CaRbBrI2 (P2_1/m) by PBEsol+D3(BJ) -> effective mass of electrons 0.33 mₑ
HfTeSe4 (C2/m), 2D slab, 1-layer by LDA -> conduction band minimum below the vacuum level 4.87 eV
CdBeO2 (110) surface (I-42d), film thickness 4.9 Å by r²SCAN+rVV10 -> calculated lowest direct band-gap energy E_dir 2.330 eV
Al2Co3Mo (P4/mmm), In_Al, x_In = 12.5% by HSE12s (remark: doubtful: the cell isn't fully relaxed) -> density of states N(E) averaged over approximately E_F ± 0.4 eV 0.236 states/eV per atom
In3PtMg12 (P4/mmm), Pt_i (q = 0), relative to the pure elements, supercell of 32 atoms by PET-MAD-S 1.6 (machine-learned potential) -> formation enthalpy -0.73 eV
C54 TiGe2 (001) surface, film thickness 10.9 Å by PBEsol -> work function 4.12 eV
PtSn2S4Se2, 2D slab by r2SCAN -> calculated widest gap in the density of states around E_F 1.362 eV, calculated occupied-unoccupied gap 1.362 eV
Cr2CoTe4 (C2/m) by PBEsol -> volume 21.3 Å3/atom
Ni2TbSi2 (I4/mmm) by MACE-MPA-0 (machine-learned potential) -> E_f -0.86 eV atom⁻¹
Sc4SiTe3 (P2/c), neutral Sc-on-Te antisite (site 2 of 3), 32-atom cell by r2SCAN -> density of states N(E) averaged over approximately E_F ± 0.4 eV 0.572 states/eV per atom
Hf5MoFe4 (P4/mmm), (110) surface, 4.4 Å film by HSE06 (remark: doubtful: it includes the strain energy of another functional's geometry) -> surface formation energy 2.61 J/m²
CdCuCsSe2 (Cmme) by HSE06 -> calculated energy band gap 2.70 eV